DFT results

We ran MACE-MPA-0 (machine-learned potential) on MoAl₅ [R-3c] and found that its ΔEf is -0.25 eV atom⁻¹.
When Mo2SeTe3 [P3m1] is calculated with LAK (remark: doubtful: it includes the strain energy of another functional's geometry), the ΔEf is -0.26 eV atom⁻¹.
When Pb₂Mn₂Te₅ [P-3m1] is calculated with LDA (remark: doubtful: it includes the strain energy of another functional's geometry), the ΔEf is 0.02 eV atom⁻¹.
We ran PBE on YSc₂AlN₄ [I4/mmm] (remark: doubtful: it includes the strain energy of another functional's geometry) and found that its ΔEf is -1.52 eV atom⁻¹.
When LiPd4PBi2 [P4/mmm] is calculated with PBEsol, the ΔEf is -0.25 eV atom⁻¹.
We ran PBE+D3(BJ) on PtNiTe₂ [R3m] and found that its ΔEf is -0.24 eV atom⁻¹.
When ordered Sb₂P₁.₅As₁.₅Al [P3m1] is calculated with PBE, the ΔEf is 0.00 eV atom⁻¹.
When ordered ZnSn₀.₅Si₀.₅O₃ [R3] is calculated with PW91 (remark: doubtful: it includes the strain energy of another functional's geometry), the ΔEf is -1.84 eV atom⁻¹.
We ran PET-MAD-S 1.6 (machine-learned potential) on GaBP₂ [P3m1] and found that its ΔEf is -0.23 eV atom⁻¹.
When CoNi₂RhAl₄ [Imma] is calculated with LDA (remark: doubtful: it includes the strain energy of another functional's geometry), the ΔEf is -0.77 eV atom⁻¹.
When Sn2S2SeTe [P3m1] is calculated with PBE+D3(BJ), the ΔEf is -0.34 eV atom⁻¹.
When TiNiCd [P-62m] is calculated with SevenNet-0 (machine-learned potential) (remark: doubtful: it relaxed to a cell whose proportions differ from the given one's by over 8%), the ΔEf is -0.13 eV atom⁻¹.